{"formula": "VCr2Mn", "sg": "I4/mmm", "xc": "PET-OMat-S (machine-learned potential)", "elastic stiffness coefficient c44 [GPa]": 87.74, "Poisson's ratio ν_H in the Hill approximation": 0.283, "speed of sound (longitudinal, polycrystalline) [km/s]": 6.921, "transverse acoustic velocity v_T in polycrystalline form [km/s]": 3.810, "Debye temperature (elastic) [K]": 556.9}
{"formula": "SnGe4S3Te2", "sg": "R3m", "xc": "PET-OMAD-S (machine-learned potential)", "elastic stiffness coefficient c44 [GPa]": 23.74, "Poisson's ratio ν_H in the Hill approximation": 0.314, "speed of sound (longitudinal, polycrystalline) [km/s]": 3.484, "transverse acoustic velocity v_T in polycrystalline form [km/s]": 1.815, "Debye temperature (elastic) [K]": 212.9}
{"formula": "Ti3Co2Al", "sg": "P4/mmm", "xc": "MACE-MPA-0 (machine-learned potential)", "elastic stiffness coefficient c44 [GPa]": 61.45, "Poisson's ratio ν_H in the Hill approximation": 0.335, "speed of sound (longitudinal, polycrystalline) [km/s]": 6.423, "transverse acoustic velocity v_T in polycrystalline form [km/s]": 3.196, "Debye temperature (elastic) [K]": 440.4}
{"formula": "PtBi2Se", "sg": "R-3m", "xc": "SevenNet-0 (machine-learned potential)", "remark": "doubtful: it relaxed to a cell whose proportions differ from the given one's by over 8%", "elastic stiffness coefficient c44 [GPa]": 5.77, "Poisson's ratio ν_H in the Hill approximation": 0.440, "speed of sound (longitudinal, polycrystalline) [km/s]": 2.508, "transverse acoustic velocity v_T in polycrystalline form [km/s]": 0.821, "Debye temperature (elastic) [K]": 93.44}